DFT results

When YCoAl5 [P4/mmm] (+1% uniaxial strain along [100]) is calculated with DFT-HSE06, the theoretical energy band gap is 0.00 eV.